DFT results

the gas-phase dissociation GaH(NH2) → GaH + NH2; B2GP-PLYP-D3(BJ)//ωB97X-D3(BJ) (remark: not checked against measurements); ΔE_diss(0 K) 2.21 eV
water attack on a Si(OH)₃-CH₂SiH₃ cluster representing SiC or SiCO with Si–C bond rupture in aqueous medium, no further explicit waters, etchant at 1 mol/L, direct path with no adduct; PBE0-D3(BJ)/SMD//B3LYP-D4 (remark: this method missed its lab check); Gibbs free energy of activation ΔG‡ at 25 °C for the greatest climb from the reactants or any previously reached minimum 196.8 kJ/mol; common logarithm of the transition-state theory (TST) rate per bond per second in pure water at 25 °C -21.7
cluster of 6 Ta atoms on a WS₂ monolayer, unreacted with the surface; GGA-PBEsol (remark: the same calculation in r2SCAN+rVV10 missed its lab check; rests on an intact structure that is metastable against reacting with the surface; the flat form isn't level); energy of the heaped or upright form less the flat-lying form -4.09 eV
amorphous Al₂O₃ with 7.2×10¹⁴ OH/cm², trimethylaluminium adsorbed on a full inhibitor layer of aniline (bound by aniline + OH* → C6H6N* + H2O; 4.5 per nm²), less one molecule per cell,, 1.11 nm² cell, gas at 10 Pa; transition-state theory on ωB97M-V//r2SCAN+rVV10 (remark: not checked against measurements; one patch of a glass that a learned potential made; the slab has a lower form; with estimated vibrations); log10 of the equilibrium fractional coverage by the intact molecule at 250 °C, ignoring reactions -1.9
CH₂CHC* → CHCHC* + H* on the Si-terminated TaSi₂(101̄2) surface; harmonic transition-state theory on RPBE//rev-vdW-DF2 (remark: the surface itself rearranges); log10 of the forward rate coefficient in s⁻¹ at 200 °C 6.8; log10 of the forward rate coefficient in s⁻¹ at 300 °C 7.8; log10 of the forward rate coefficient in s⁻¹ at 400 °C 8.6; log₁₀(k_−1/s⁻¹), reverse step, per site with θ = 1 for each reacting adsorbate, T = 300 °C 4.6
Y2Au2Sn (P42/mnm), r2SCAN structure; LAK + Boltzmann transport with a constant relaxation time (remark: the same calculation in r2SCAN missed its lab check on Hall coefficients for a constant mean free path; so anisotropic that a polycrystal's value can lie far from the mean); ordinary R_H (B ∥ a, B → 0, 295 K) -3.18 ×10⁻¹⁰ m³/C; normal Hall coefficient at 295 K in a weak magnetic field parallel to c (negative for n-type conduction) 3.94 ×10⁻¹⁰ m³/C; direction-averaged ordinary low-field Hall coefficient R_H at 295 K (negative for electrons) -0.803 ×10⁻¹⁰ m³/C
Si(111) with one H atom bonded to every first-layer Si atom, reaction Si-H* + Hf(NEtMe)4 → Si-Hf(NEtMe)3* + HNEtMe (ligand exchange on a hydrogen-ended surface), 1.15 nm² cell; HSE06-D3(BJ)//r2SCAN+rVV10 (remark: not checked against measurements); E_ads before reaction (negative = bound) -0.92 eV; reaction energy from separated reactants to separated products -0.30 eV; E_rxn at the most stable site found (separated products vs. separated reactants) -0.64 eV; E(adsorbed products) − E(separated reactants), before desorption -0.62 eV; energy of desorption of the gaseous product 0.32 eV
first transition state in the aqueous cleavage of the Si-O bond of Si(CH3)(OH)2-OH (a cluster model of a low-k organosilicate) by F⁻, 3 further explicit waters, etchant at 1 mol/L, associative path; at this point: Si-F forms; B3LYP-D4/C-PCM; length of the Si–O bond to the leaving group 1.697 Å; magnitude of the imaginary vibrational frequency 163 cm^-1; length of the forming Si–F bond 2.274 Å; forming bond–leaving group bond angle 175 deg